Computed values

compound & symmetry & functional & remark & result \\
\hline
Al2SbP & P-4m2, No. 115 & DFT-r2SCAN & doubtful & orientationally averaged electronic relative permittivity εr,∞ 8.927; mean long-wavelength refractive index 2.988 \\
Sr2TaNO3 & Cmcm, No. 63 & DFT-PBEsol & doubtful & orientationally averaged electronic relative permittivity εr,∞ 5.770; mean long-wavelength refractive index 2.402 \\
InBN2 & I-42d, No. 122 & DFT (LDA) & - & orientationally averaged electronic relative permittivity εr,∞ 6.887; mean long-wavelength refractive index 2.624 \\
NaTaN2 & I-42d, No. 122 & DFT-PBEsol & - & orientationally averaged electronic relative permittivity εr,∞ 5.686; mean long-wavelength refractive index 2.385; extraordinary minus ordinary refractive index 0.191 \\
Ag3Sc2AlO6 & C2/m, No. 12 & DFT-PBEsol & - & orientationally averaged electronic relative permittivity εr,∞ 6.128; threshold energy for strong absorption (10 per micrometer) 2.740 eV; R(589 nm) 22.51 %; refractive index at a wavelength of 589 nm 2.805; absorption index k at 589 nm 0.000; refractive index at a wavelength of 193 nm 1.569 \\
Rb2Li4Ac2BiSb3 & Cm, No. 8 & DFT-PBEsol & doubtful & orientationally averaged electronic relative permittivity εr,∞ 10.41; mean long-wavelength refractive index 3.226 \\
Ga2AlPAs2 & Imm2, No. 44 & HLE16 & - & orientationally averaged electronic relative permittivity εr,∞ 8.902; mean long-wavelength refractive index 2.984 \\
Cd5ZnS2Se4 & P31m & DFT-PBEsol & doubtful & orientationally averaged electronic relative permittivity εr,∞ 7.396; mean long-wavelength refractive index 2.720 \\
MgSnGe2O7 & C2, No. 5 & DFT-PBEsol & - & orientationally averaged electronic relative permittivity εr,∞ 3.676; mean long-wavelength refractive index 1.917 \\
MgZn5Ge3O12 & P1, No. 1 & DFT-r2SCAN & - & orientationally averaged electronic relative permittivity εr,∞ 3.173; mean long-wavelength refractive index 1.781 \\
RbAgH2Br4 & I222, No. 23 & HLE16 & - & orientationally averaged electronic relative permittivity εr,∞ 2.429; mean long-wavelength refractive index 1.558 \\